Simulation summary

Si(111) with every top Si atom bearing a single H, etch step (*Si)GeBr3 + H(g) → *Si• + GeHBr3(g) (H• breaking the last Ge-Si back bond, from the Ge side), 1.15 nm² surface cell by r2SCAN+rVV10 (remark: its electronic state is in doubt; the saddle covers only a later part of the step) -> zero-point energy correction to the activation barrier, measured from the initial state of the path -0.01 eV
α-cristobalite SiO₂(101) with a surface F concentration of 4.9 × 10¹⁴ atoms/cm², etch step (*O)2SiF2 + ClF3(g) → (*O)SiF3 + *OClF2 (ClF3 breaking the Si-O back bond; once the site has reacted with 1 HF), 1.63 nm² surface cell by r2SCAN+rVV10 -> ZPE correction to Ea (adsorbed state → TS) 0.00 eV, ZPE(TS) − ZPE(separated reactants) 0.02 eV, zero-point contribution to the adsorption energy of the reactant 0.02 eV
clean Si(001) 2×1, reaction NH3(g) → NH2* + H* (dissociative adsorption) at neighbouring atoms of two dimers in one row (bare Ge and bare Ge), 2.36 nm² surface cell by r2SCAN+rVV10 (remark: the adsorbed state is at another site) -> zero-point vibrational energy (ZPVE) correction to the barrier height, measured from the adsorbed state -0.21 eV, ZPE contribution to the adsorption energy of the precursor state before reaction 0.15 eV
2×1-reconstructed Ge(100) with each dimer atom terminated by one H, reaction Ge-H* + SiCl4 → Ge-SiCl3* + HCl (ligand exchange on a hydrogen-ended surface), 1.28 nm² surface cell by r2SCAN+rVV10 -> zero-point vibrational energy (ZPVE) correction to the barrier height, measured from the adsorbed state -0.08 eV, ΔZPE of the transition state relative to the separated reactants -0.06 eV, ZPE contribution to the adsorption energy of the precursor state before reaction 0.02 eV, zero-point correction to ΔE_rxn, from the separated reactants to the separated products -0.04 eV
(101̄0) face of beta-Si₃N₄ carrying 4.5 NH₂ and 4.5 NH groups per square nanometer, etch step (*N)3Si(NH2) + H2O(g) → (*N)3Si(OH) + NH3(g) (H2O replacing NH2), 1.32 nm² surface cell by r2SCAN+rVV10 -> ZPE correction to Ea (adsorbed state → TS) -0.01 eV, ZPE(TS) − ZPE(separated reactants) 0.08 eV, zero-point contribution to the adsorption energy of the reactant 0.09 eV, change in zero-point energy from isolated reactants to isolated products 0.03 eV
otherwise H-covered 4H-SiC(0001) with bilayer steps, reaction SiHCl(g) → SiHCl* (addition to dangling bonds; the Si atom bridges the two sites) at two neighbouring atoms of a step's edge (bare C and bare C), 2.62 nm² cell by r2SCAN+rVV10 -> zero-point vibrational energy (ZPVE) correction to the barrier height, measured from the adsorbed state -0.02 eV, ΔZPE of the transition state relative to the separated reactants 0.12 eV, ΔZPE of reaction (separated reactants → product) 0.13 eV